We ran LAK on La4SeS3O4 (space group Cm, no. 8) (at p = 4 GPa) and found that its m_e* is 0.60 m_e.

When barium sulphide (space group Pm-3m, no. 221) is calculated with DFT-HSE06, the m_e* is 0.38 m_e.

When Hg5Mg2STe6 (space group Cm, no. 8) is calculated with DFT-r2SCAN (remark: doubtful: the gap is so narrow that the bands may be inverted), the m_e* is 0.04 m_e.

We ran optB88-vdW on Zn4CdSe5 (space group I-4m2, no. 119) and found that its m_e* is 0.09 m_e.

When Sn3TiS7Se (space group R3m, no. 160) (+2% uniaxial deformation along [0001]) is calculated with DFT-HSE06, the m_e* is 0.50 m_e.

When C34H20F4O2 (space group P-1, no. 2) (at p = 1.5 GPa) is calculated with mBEEF (remark: doubtful), the m_e* is 2.25 m_e.

We ran HLE17 on GaAlSe2 (space group Cm, no. 8) and found that its m_e* is 0.23 m_e.

We ran DFT-r2SCAN on CdAgSbS4 (space group I-4, no. 82) and found that its m_e* is 0.30 m_e.